First-principles data

Compound; Symmetry; System; Theory; Result
3R-WS2; R3m; sheet, 1 layer; G0W0+BSE; "EB of the lowest-lying direct exciton 0.527 eV; E_opt (first bright exciton) 2.354 eV"
corundum-type Mg4Nb2O9; -; -; HSE06+BSE; "EB of the lowest-lying direct exciton 1.018 eV; E_opt (first bright exciton) 4.544 eV; BSE refractive index at 589 nm 2.065"
rubidium scandium fluoride Rb3ScF6; Fm-3m; -; HSE06+BSE; "EB of the lowest-lying direct exciton 2.351 eV; E_opt (first bright exciton) 6.082 eV; BSE refractive index at 589 nm 1.524"
CaHF; Pmc21; -; HSE06+BSE; "EB of the lowest-lying direct exciton 1.005 eV; E_opt (first bright exciton) 4.803 eV; BSE refractive index at 589 nm 1.926"
Te2O3F2; P-1; -; HSE06+BSE; "EB of the lowest-lying direct exciton 0.847 eV; E_opt (first bright exciton) 4.066 eV; BSE refractive index at 589 nm 2.127"
MgHg2S3; Imm2; (010) surface, 6.1 Å film; HSE06+BSE; "EB of the lowest-lying direct exciton 0.823 eV; E_opt (first bright exciton) 1.663 eV"
copper indium sulfide CuInS2; R3m; (11-20) surface plane, 3.9-Å-thick slab; G0W0+BSE; "EB of the lowest-lying direct exciton 1.002 eV; E_opt (first bright exciton) 2.179 eV"
ytterbium niobium oxide YbNbO4; I4_1/amd; -; HSE06+BSE; "EB of the lowest-lying direct exciton 0.827 eV; E_opt (first bright exciton) 5.077 eV; BSE refractive index at 589 nm 2.056"